V3Cr2GaSn2 in I4/m, #87; r2SCAN; largest atomic moment 3.13 μB; magnetisation 0.16 T; size of the spin polarisation at Fermi level 19 %
Sr2CoPdO4 in P2/m; r2SCAN+U; largest atomic moment 2.41 μB; magnetisation 0.00 T; lead of parallel spins over the best other order -75 meV per magnetic atom
Ag2RhF6 in P42/mnm, #136; r2SCAN; largest atomic moment 0.37 μB; magnetisation 0.09 T
ScMoO3 in P-1, #2; HSE06; largest atomic moment 1.45 μB; magnetisation 0.00 T
ZnRh2O5 in Pmn21, #31; r2SCAN (remark: the magnetic order is undecided); largest atomic moment 0.40 μB; magnetisation 0.00 T; size of the spin polarisation at Fermi level 0.00 %; lead of parallel spins over the best other order -4 meV per magnetic atom
Ir2SiO7 in C2/c, #15; r2SCAN; largest atomic moment 0.30 μB; magnetisation 0.00 T; size of the spin polarisation at Fermi level 0.00 %; lead of parallel spins over the best other order -14 meV per magnetic atom
CoRuO2(BO3) in P21/c, #14; r2SCAN+U; largest atomic moment 2.56 μB; magnetisation 0.00 T; lead of parallel spins over the best other order -114 meV per magnetic atom
CuSi2O5 in C2/m, #12; r2SCAN+U+rVV10 (remark: the magnetic order is undecided); largest atomic moment 0.72 μB; magnetisation 0.10 T; lead of parallel spins over the best other order 0.0 meV per magnetic atom
Fe3Co2Ni in P-3m1; r2SCAN+rVV10; largest atomic moment 3.10 μB; magnetisation 2.32 T; size of the spin polarisation at Fermi level 82 %; lead of parallel spins over the best other order 96 meV per magnetic atom
MnSc2In2Al3O12 in P-6m2; r2SCAN; largest atomic moment 3.02 μB; magnetisation 0.00 T; lead of parallel spins over the best other order -147 meV per magnetic atom
CoWO3(SeO4) in Cmc21; r2SCAN+U+rVV10; largest atomic moment 2.59 μB; magnetisation 0.00 T; lead of parallel spins over the best other order -8 meV per magnetic atom
MoMn3C in Pm-3m, #221; r2SCAN; largest atomic moment 2.28 μB; magnetisation 0.00 T; size of the spin polarisation at Fermi level 12 %
MnV5Te6 in P-31m, #162; r2SCAN+rVV10 (remark: the magnetic order is undecided); largest atomic moment 4.38 μB; magnetisation 0.08 T; lead of parallel spins over the best other order -132 meV per magnetic atom
Lu2RuO6 in P-1, #2; HSE06; largest atomic moment 0.85 μB; magnetisation 0.00 T; lead of parallel spins over the best other order -58 meV per magnetic atom
MoGeBi in I4/mmm, #139; r2SCAN+rVV10 (remark: the magnetic order is undecided); largest atomic moment 0.52 μB; magnetisation 0.00 T; size of the spin polarisation at Fermi level 0.00 %; lead of parallel spins over the best other order -1 meV per magnetic atom
Fe2SBr2 in C2/m, #12; r2SCAN+rVV10; largest atomic moment 3.54 μB; magnetisation 0.00 T; size of the spin polarisation at Fermi level 0.00 %; lead of parallel spins over the best other order -62 meV per magnetic atom
Mg2Ti2Se5 in P21/m, #11; r2SCAN+rVV10; largest atomic moment 0.33 μB; magnetisation 0.00 T
NaCaFeO2F2 in P4/nmm, #129; r2SCAN+U; largest atomic moment 3.87 μB; magnetisation 0.00 T; lead of parallel spins over the best other order -246 meV per magnetic atom
NiSnSb2S6 in P21/c; r2SCAN+rVV10; largest atomic moment 1.37 μB; magnetisation 0.00 T; lead of parallel spins over the best other order -14 meV per magnetic atom
Fe3Ag in Pm-3m, #221; r2SCAN; largest atomic moment 3.00 μB; magnetisation 1.87 T; size of the spin polarisation at Fermi level 74 %; lead of parallel spins over the best other order 114 meV per magnetic atom
KBiTc2O6 in R3, #146; r2SCAN; largest atomic moment 1.54 μB; magnetisation 0.00 T; lead of parallel spins over the best other order -224 meV per magnetic atom
Ca11La3Sm2O14 in P4mm, #99; r2SCAN0 (remark: 4f moments left out); largest atomic moment 0.14 μB; magnetisation 0.03 T
Mn2Au3Si in Cmcm; r2SCAN; largest atomic moment 4.25 μB; magnetisation 0.00 T; size of the spin polarisation at Fermi level 0.00 %; lead of parallel spins over the best other order -92 meV per magnetic atom
YRu(BO3)2 in R-3, #148; r2SCAN (remark: the magnetic order is undecided); largest atomic moment 0.66 μB; magnetisation 0.11 T; lead of parallel spins over the best other order 0.0 meV per magnetic atom